Calculated properties

1. gaseous SiHFClBr, name: bromochlorofluorosilane: binary-encounter-Bethe (BEB) theory on Hartree-Fock orbitals with an ωB97M-V threshold (remark: not checked against measurements) peak electron-impact total ionization cross section (TICS) 10.2 Å², peak position of the electron-impact ionization cross section 74 eV
2. gaseous Ga(MeCp)Me, name: methyl(methylcyclopentadienyl)gallium: binary-encounter-Bethe (BEB) theory on Hartree-Fock orbitals with an ωB97M-V threshold (remark: not checked against measurements) peak electron-impact total ionization cross section (TICS) 19.9 Å², peak position of the electron-impact ionization cross section 72 eV
3. gaseous ZrF(OH), name: fluoro(hydroxo)zirconium: binary-encounter-Bethe (BEB) theory on Hartree-Fock orbitals with an ωB97M-V threshold (remark: not checked against measurements; its ionization threshold is unsure; Hartree-Fock's electronic state may differ from DFT's; a ground state's spin is unsure) peak electron-impact total ionization cross section (TICS) 7.47 Å², peak position of the electron-impact ionization cross section 81 eV
4. gaseous Co(O2CH), name: (formato)cobalt: binary-encounter-Bethe (BEB) theory on Hartree-Fock orbitals with an ωB97M-V threshold (remark: not checked against measurements; Hartree-Fock's electronic state may differ from DFT's) peak electron-impact total ionization cross section (TICS) 7.25 Å², peak position of the electron-impact ionization cross section 96 eV